Calculated properties

According to r2SCAN+rVV10, Ag/TiC(100) (single adatom, bare surface) (remark: this method missed its lab check on barriers) has a lowest hopping diffusion barrier of 0.198 eV.
According to r2SCAN+rVV10, the band of the bend of OH bonded to two Hf (the 3rd highest in wavenumber of 5 such; 3 modes per cell) at the reacting site before the step O-H* + HfCl4 → O-HfCl3* + HCl on hydroxylated monoclinic HfO2(001), with 7.6 bridging OH per nm² (1.1 nm² cell) (remark: such values missed their lab check in r2SCAN+rVV10; less sure, as it couples to atoms that were held) has a mean harmonic wavenumber weighted by IR intensity of 630 cm-1.